Calculations on the reaction Ru(cymene)(chd)* → Ru(cyclo[C(CH(CH2)(CH3))CHCHC(CH3)CHCH])(chd)* + H* on Ru(10-15) precovered with 5.9 O per nm² (1.69 nm² cell, chd: 1,3-cyclohexadiene, cymene: p-cymene) with optB88-vdW//rev-vdW-DF2 (remark: the same calculation in rev-vdW-DF2 missed its lab check on clean surfaces' barriers; the layer rearranges into a higher form than its reference, and a lower one may exist; an adsorbate's ring lies on the surface, and has nearly left its metal; an adsorbed state may be short-lived; it may split as it lands; the search may have missed a lower arrangement of the layer) yield an energy barrier for the surface reaction from the adsorbed initial state of 0.66 eV. With binary-encounter-Bethe (BEB) theory on G0W0 levels//ωB97X-D3(BJ), we obtain for gaseous Cr(CO)5(PF3) (name: pentacarbonyl(trifluorophosphine)chromium) (remark: not checked against measurements) a total cross section for ionization by electron impact at 10 eV of 0.419 Å², a total cross section for ionization by electron impact at 12 eV of 0.971 Å², a total cross section for ionization by electron impact at 15 eV of 1.88 Å², a total cross section for ionization by electron impact at 20 eV of 5.48 Å², a total cross section for ionization by electron impact at 30 eV of 13.0 Å² and a total cross section for ionization by electron impact at 50 eV of 20.6 Å². Calculations on C<sub>B</sub>-Be<sub>B</sub> in h-boron nitride (P6<sub>3</sub>/mmc, #194) (at the measured lattice, charge -1, spin 1/2, about Cs symmetry, nucleus: N with 1 C at 1.36 Å, 1 B at 1.41 Å and 1 Be at 1.56 Å, 1.36 Å from the atom with the most spin) with HSE06 yield a ¹⁴N Fermi contact hyperfine constant of -6.96 MHz, a dipolar hyperfine coupling T of ¹⁴N (A∥ = A<sub>iso</sub> + 2T) of 1.53 MHz, a C<sub>Q</sub>(¹⁴N) of -2.70 MHz, a nuclear quadrupole coupling asymmetry η of 0.86, an integrated spin magnetization in the atom's Voronoi volume of 0.034 electrons and a PAW-sphere s spin population of the atom of -0.003 electrons. Calculations on an O atom (bonded to 4 In; to 3 In without the defect; 3.57 Å from the defect) at interstitial H (charge -1; as a hydroxyl; nearest metals Ga at 2.3 Å, In at 2.5 Å, In at 2.5 Å, In at 2.8 Å and Ga at 3.1 Å) in a-InGaO (In:Ga = 1:2) with HSE06 on r²SCAN geometries (remark: such values missed their lab check; a learned potential made the glass; metals trap two of the electrons, and in HSE06 such forms are almost never as stable as charge +1; includes a lasting rearrangement of the glass) yield a ¹⁷O quadrupolar coupling constant C_Q of 2.16 MHz. Calculations on CH4 adsorbed on bare anatase TiO2(001) (coverage 0.78 per nm², intact) with r²SCAN+rVV10 (remark: the real surface's reconstruction is left out; the surface is metastable, as it has a lower form) yield a shortest adsorbate-surface C(ads)···Ti(surf) contact (non-bonded) of 3.44 Å and a largest Δd(C-H) on adsorption of 0.004 Å. With r²SCAN+rVV10 on rev-vdW-DF2 geometries, we obtain for an ordered monolayer of the aminosilane C10H16F9NSi (O-H* + R-SiMe2(NMe2) → O-SiMe2R* + HNMe2, R = 1H,1H,2H,2H-perfluorohexyl) on hexagonal 4H-SiC(0001) with one OH per top-layer Si (2.04 molecules/nm², 1 per cell) (remark: not checked against measurements; on the hexagonally stacked one of this polytype's two terraces) a ΔE<sub>rxn</sub> per molecule (vs uncoated surface + gas, negative if favourable) of -0.88 eV. Calculations on a surface Si atom (bonded to 3 N, and to O of the adsorbate; 0.2 Å below the adsorbate-free surface's top heavy atom) beside reacted HCOOH (split into OH (on Si) and CHO (on N and Si)) on beta-Si<sub>3</sub>N<sub>4</sub> (0001) (clean surface) (surface coverage 0.67 nm⁻²) with PBEsol ΔSCF on r²SCAN+rVV10 geometries (remark: its lab check passed, but had no case like this; the surface is metastable, as it has a lower form; other products may be lower) yield an E<sub>B</sub>(Si 2p3/2) (adsorbate-free surface E<sub>vac</sub> = 0, calibrated to one experimental line) of 107.79 eV and a ΔBE(Si 2p3/2) vs. the substrate peak of 1.07 eV. With r²SCAN+rVV10//rev-vdW-DF2, we obtain for TaF<sub>4</sub>/TaSi<sub>2</sub>(10-12) (Si-terminated, Si precoverage 15.7 nm⁻²) (lateral cell area: 1.53 nm²) (remark: the same calculation in rev-vdW-DF2 missed its lab check on clean surfaces; the surface itself rearranges; the layer rearranges into a lower form than its reference; the layer is metastable) a ΔE<sub>ads</sub> (negative for stable adsorption) of -1.90 eV. Calculations on a free-standing (101) film of 6 cation layers cut from tetragonal (P42/nmc) HfO2 (indexed on a 3.6 × 3.6 × 5.2 Å cell, with 2 H2O taken up on each face, doped with 2 Al for Hf and 1 O vacancy per 45 Å² cell, dopants in the second cation layer at the face with the lower vacuum level before doping) with LDA on r²SCAN+rVV10 geometries (remark: not checked against measurements; includes the doped film's leaving its phase) yield a dissolution energy of α-Al₂O₃ in the host, with monoclinic HfO<sub>2</sub> expelled of 0.604 eV per Al. With HISS, we obtain for Al on Si's site next to Al on Si's site in diamond cubic Si (Fd-3m) (net spin 1 μB at charge -1 and 0 μB at charge -2) (remark: the pair isn't bound at some charges; such barriers missed their lab check, and real ones can be far lower) a classical barrier for electron capture at charge state -1 (configuration-coordinate diagram) of 0.01 eV, a nonradiative electron capture barrier in the Marcus approximation, charge state -1 before capture of 0.01 eV and a Marcus barrier for valence-band hole capture by the -2 charge state of 1.31 eV. With DD-r²SCAN, we obtain for the point defect P<sub>S</sub> in zinc-blende ZnS (F-43m, #216) (total spin moment of 0 μB in the +1 charge state and 1 μB in the 0 charge state) (remark: a lower electronic state was found; one vibration describes it poorly; such barriers missed their lab check, and real ones can be far lower) a classical barrier to hole trapping by the defect in charge state 0, from configuration-coordinate curves of 0.07 eV. Calculations on an O atom (bonded to 2 In and 2 Zn; 3.87 Å from the defect) at interstitial H (charge +1; as a hydroxyl; nearest metals Zn at 2.4 Å, Zn at 2.6 Å, Zn at 2.8 Å, Ga at 2.9 Å and In at 3.0 Å) in amorphous multicomponent oxide with In, Ga and Zn cations in a mole ratio of 1:1:2 with LAK on r²SCAN geometries (remark: such values missed their lab check; a learned potential made the glass; includes a lasting rearrangement of the glass) yield a ¹⁷O quadrupolar coupling constant C_Q of -1.75 MHz. With LAK on r²SCAN geometries, we obtain for an O atom (bonded to 2 In and 2 Zn; 3.14 Å from the defect) at an O vacancy (charge +2; the missing O was bonded to 2 In and 2 Zn; nearest metals In at 2.4 Å, In at 2.4 Å, Zn at 2.5 Å, Zn at 2.5 Å and Zn at 2.8 Å) in a-InZnO (In:Zn = 1:2) (remark: such values missed their lab check; a learned potential made the glass; includes a lasting rearrangement of the glass) a ¹⁷O quadrupolar coupling constant C_Q of 2.69 MHz. With r2SCAN, we obtain for an O atom (bonded to 3 Ga at 1.82 to 1.94 Å) in Ga<sub>2</sub>O<sub>3</sub> with an amorphous structure (defect-free, melt-quenched sample 6) (remark: such values missed their lab check; a learned potential made the glass) a ¹⁷O quadrupolar coupling constant C_Q of 5.28 MHz and an asymmetry parameter of the nuclear quadrupole interaction of 0.01. Calculations on the reaction HCOOH* → COOH* + H* on Rh(211) precovered with 1.7 hfac per nm² (1.78 nm² cell, hfac: hexafluoroacetylacetonate) with RPBE//rev-vdW-DF2 (remark: the layer has a lower arrangement that the search missed; the search may have missed a lower arrangement of the layer; the saddle is mainly another motion than the bond's breaking; the clean surface's cell may differ in width) yield a transition-state destabilization relative to the clean surface, both energies referenced to the gas (positive = less stable) of 0.45 eV. With HSE06 ΔSCF on r²SCAN+rVV10 geometries, we obtain for a surface Mg atom (bonded to 5 O, and to F of the adsorbate; 0.3 Å above the adsorbate-free surface's top heavy atom) beside reacted XeF2 (split into Xe (with no bond to the surface) and 2 × F (on Mg)) on bare MgO(100) (coverage 0.71 per nm²) (remark: its lab check passed, but had no case like this; other products may be lower) a ΔBE(Mg 2p3/2) vs. the substrate peak of 0.82 eV. Calculations on the gas-phase formation of SnH<sub>3</sub>(CH<sub>3</sub>) and CH<sub>4</sub> from SnH<sub>2</sub>(CH<sub>3</sub>)<sub>2</sub> and H<sub>2</sub> by protonolysis with r²SCAN-D4//ωB97X-D3(BJ) (remark: the same calculation in ωB97M-V missed its lab check on activation energies) yield an enthalpy of activation at 298 K (singlet pathway, from separated reactants) of 259.5 kJ/mol. Calculations on an ordered alloy formed by replacing 1 out of every 16 Ge atoms with Zn in germanium (Ge) (Fd-3m, #227) (neutral Ge<sub>15</sub>Zn supercell, space group F-43m, (111)[11-2] shear, all other stress components relaxed) with r2SCAN yield a strain perpendicular to the slip plane at a shear strain of 21% of -0.3 %, a strain perpendicular to the slip plane at a shear strain of 24.5% of -0.4 %, a strain perpendicular to the slip plane at a shear strain of 28% of -0.5 %, a strain perpendicular to the slip plane at a shear strain of 31.5% of -0.5 %, a strain perpendicular to the slip plane at a shear strain of 35% of -0.6 % and a strain perpendicular to the slip plane at a shear strain of 38.5% of -1.0 %. With transition-state theory on r²SCAN+rVV10, we obtain for a single Bi adatom on bare AlN(10-10) (remark: this method missed its lab check on barriers; assumes that the spin changes freely along the path) an adatom hop rate per path along the second-easiest diffusion direction at 25 °C of 1e-09 s⁻¹, an adatom hop rate per path along the second-easiest diffusion direction at 100 °C of 2.6e-05 s⁻¹, an adatom hop rate per path along the second-easiest diffusion direction at 250 °C of 2.8 s⁻¹ and an adatom hop rate per path along the second-easiest diffusion direction at 400 °C of 1700 s⁻¹. Calculations on Br-covered Mo(100) at a coverage of 2.5 Br atoms/nm², starting from the clean surface (A = 0.79 nm² per surface cell) with r²SCAN+rVV10 (remark: r2SCAN+rVV10's magnetism here may be an artefact) yield a pre-modification mean Bader charge of surface Mo that becomes bonded to 1 added Br of -0.10 e, a mean Bader charge of surface Mo bonded to 1 added Br, after modification of 0.04 e, a ⟨d(Mo–Mo)⟩ of the intact back bonds before modification for surface Mo bonded to 1 of the added Br atoms of 2.713 Å and a mean bond distance from surface Mo carrying 1 added Br to its back-bonded Mo neighbors, intact bonds, after modification of 2.817 Å. Calculations on the point defect Ag<sub>i</sub> in rhombohedral BTO (R3m, #160) with DD-RSH-CAM (remark: a further charge may be stable; a lower state may be missing; this method missed its lab check) yield a highest thermodynamically stable charge state of 3 e and a minimum stable charge state of 0.00 e. Calculations on the point defect Ce<sub>Al</sub> in ordered In<sub>0.25</sub>Al<sub>0.75</sub>P (P-43m, #215) (ordered phase of the alloy) with r2SCAN yield a distance between Ce and its nearest neighbor P in the +1 charge state of 2.66 Å, a magnitude of the Ce displacement from its lattice site for defect charge +1 of 0.54 Å, a distance between Ce and its nearest neighbor P in the 0 charge state of 2.76 Å and a magnitude of the Ce displacement from its lattice site for defect charge 0 of 0.08 Å. With RPBE on rescaled r²SCAN geometries, we obtain for the point defect N<sub>i</sub> in niobium monocarbide (NbC) (Fm-3m, #225) (most stable configuration, N chemical potential from NH<sub>3</sub> (reactant) and H<sub>2</sub> (product)) (remark: not checked against measurements; the defect's cell may have distorted, which slightly raises its energy) a heat of solution without zero-point correction of 4.88 eV and a zero-point-corrected dissolution energy (zero-point term from r²SCAN) of 4.48 eV. With ωB97M-V//ωB97X-D3(BJ), we obtain for the gas-phase dissociative electron attachment e⁻ + LaCl3(py) → LaCl3⁻ + pyridine (py: pyridine) (remark: not checked against measurements) a thermochemical threshold at 0 K of 0.03 eV. Calculations on the etch step *GeF2 + *O + HF(g) + H2O(g) → *GeF2-F + *O-H + H2O(g) (HF splitting its H-F bond over GeF2 and O, with H2O as the proton's relay) on fluorinated (110) surface of rutile GeO<sub>2</sub>, with terminal and bridging F at 5.6 and 5.6 nm⁻² respectively (r(Ge–O) 1.84, 1.84, 1.86 and 1.86 Å, r(Ge–F) 1.92 and 1.92 Å in the initial state, 1.07 nm² cell) with r²SCAN+rVV10 (remark: not checked against measurements; sensitive to the slab's thickness) yield a co-adsorption energy of the two reactant molecules (negative if bound) of -0.94 eV. Calculations on the band of the Ti-N stretch of N bonded to two C and Ti (one mode per cell) at the reacting site after the step Ti(NMe2)4 → Ti(NMe2)3* + NMe2* on clean (111) surface of iridium (A<sub>cell</sub> = 1.0 nm²) with PBEsol (remark: the product may have lower forms) yield an average bond length for the stretching mode of 1.923 Å. With HSE06, we obtain for Vac<sub>O</sub>-Sr<sub>Hf</sub> in baddeleyite-type hafnia (charge +1, spin 1/2, on the O site with 3 Hf at a mean 2.08 Å, about C1 symmetry, nucleus: O with 2 Hf at 2.06 to 2.21 Å and 1 Sr at 2.34 Å, with the most spin) (remark: this charge is never the stable one) a Fermi contact hyperfine coupling a<sub>iso</sub> of ¹⁷O of -56.0 MHz, an anisotropic ¹⁷O hyperfine coupling constant b (A∥ = a + 2b) of -108 MHz, a ¹⁷O NQCC of -12.9 MHz, a nuclear quadrupole coupling asymmetry η of 0.14, an integrated spin magnetization in the atom's Voronoi volume of 0.717 electrons and a PAW-sphere s spin population of the atom of 0.012 electrons. With rev-vdW-DF2, we obtain for the band of the Si-C stretch of CH3 bonded to Si (mixed with the skeletal bend at Si bonded to C, two N and O; one mode per cell) at the reacting site after the step O-H* + SiMe2(NMe2)2 → O-SiMe(NMe2)2* + CH4 on SiO<sub>2</sub>(101) (α-cristobalite, 4.9 single silanols/nm²) (A<sub>cell</sub> = 1.6 nm²) (remark: not checked against measurements; the product may have lower forms) an infrared intensity I<sub>⊥</sub> (per cell, field perpendicular to the surface plane) of 1.0 km/mol. With HSE06 on r²SCAN geometries, we obtain for an O atom (neighbours Ga at 1.87 Å (which has 4 O), Ga at 1.91 Å (3 O), In at 2.24 Å (6 O); 5.46 Å from the defect) at an O vacancy holding one H (charge 0; as H on metal; the missing O was bonded to 1 In, 2 Ga and 1 Zn; nearest metals Ga at 1.8 Å, Ga at 2.2 Å, In at 2.4 Å, Zn at 2.9 Å and Ga at 3.6 Å) in amorphous In-Ga-Zn oxide (In:Ga:Zn = 2:3:1) (remark: not checked against measurements; a learned potential made the glass; it may ionize in a larger cell; this form is never the stable one in HSE06) a one-third of the trace of the ¹⁷O hyperfine tensor of -94.0 MHz, a ¹⁷O hyperfine tensor eigenvalue closest to zero of -85.0 MHz, an intermediate-magnitude principal value of the ¹⁷O hyperfine tensor of -85.0 MHz and a ¹⁷O hyperfine coupling A<sub>zz</sub> (largest-magnitude principal value) of -111 MHz. Calculations on Si<sub>Al</sub>-Ca<sub>Al</sub> in sapphire (aluminum oxide) (charge -1, spin 1/2, about C1 symmetry, nucleus: O with 3 Al at 1.79 to 1.93 Å, 2.29 Å from the atom with the most spin) with HSE06 (remark: this charge is never the stable one) yield a ¹⁷O A-tensor eigenvalue of smallest magnitude of -111 MHz, an intermediate-magnitude principal value of the ¹⁷O hyperfine tensor of -111 MHz, a ¹⁷O A-tensor eigenvalue of largest magnitude of -157 MHz and a core correction A<sub>1c</sub> to the ¹⁷O Fermi-contact hyperfine coupling of 10.7 MHz. Calculations on an O atom (of a hydroxyl; neighbours Zn at 1.99 Å (which has 4 O), Zn at 1.99 Å (4 O), Zn at 2.03 Å (4 O); H at 0.966 Å; 0.97 Å from the defect) at an O vacancy holding two H (charge +2; as one H on metal and a hydroxyl; the missing O was bonded to 2 Ga and 1 Zn; nearest metals Ga at 1.7 Å, Zn at 2.0 Å, Ga at 2.9 Å, Zn at 3.0 Å and Ga at 3.3 Å) in a-GaZnO (Ga:Zn = 1:5) with r2SCAN (remark: such values missed their lab check; a learned potential made the glass) yield a ¹⁷O quadrupolar coupling constant C_Q of -6.35 MHz and an asymmetry parameter of the nuclear quadrupole interaction of 0.07. Calculations on SrO-terminated tetragonal SrTiO<sub>3</sub>(001), hydroxylated and reconstructed, with bridging OH (two Sr each) and lattice OH, and Cl in place of 6.6 OH per nm² (A = 1.21 nm² per surface cell) with r²SCAN+rVV10 (remark: a rebuilt layer, which a real surface needn't reach) yield a pre-modification mean Bader charge of surface Ti that becomes bonded to 1 added Cl of 2.32 e, a mean Bader charge of surface Ti bonded to 1 added Cl, after modification of 2.27 e, an initial mean bond distance to back-bonded O neighbors, intact bonds, for surface Ti that takes up 1 added Cl of 1.946 Å and a mean d(Ti–O) of intact back bonds, post-modification, surface Ti with 1 added Cl of 1.921 Å.